Computed values

Y2In2Al in C2/m, #12 by DFT-r2SCAN -> ρλ product along the least favorable axis 30.1 ×10⁻¹⁶ Ω m²